Calculated properties

crystal	symmetry	method	r2SCAN-calculated K_Reuss at 300 K [GPa]
Th2Zn17-type Sm₂Fe₁₅Al₂	R3̄m, rhombohedral	r2SCAN, Reuss's bound at 300 K	115.3